Computed values

r2SCAN meta-GGA run on BiSeCl in #62, (2 0 1)-oriented surface finished: surface energy σ = 0.14 J m⁻²